Calculated properties

| Crystal | Symmetry | System | Method | Computed E_g of the input bands [eV] |
|---|---|---|---|---|
| ordered Mg0.5Zn0.5O | P4/mmm | temperature: 300, carriers: holes, doping: 19 | r²SCAN's bands with HSE06's correction to the gap (without spin-orbit coupling) | 3.49 |
| KTaO3 | Pm-3m | temperature: 300, carriers: electrons, doping: 19 | r²SCAN's bands with HSE06's correction to the gap (without spin-orbit coupling) | 3.58 |
| Cd2SiO4 | I-42m | temperature: 300, carriers: electrons, doping: 19 | r²SCAN's bands with HSE06's correction to the gap (without spin-orbit coupling) | 3.39 |
| BeCaPH | P3m1 | temperature: 300, carriers: holes, doping: 19 | r²SCAN's bands with HSE06's correction to the gap (without spin-orbit coupling) | 1.81 |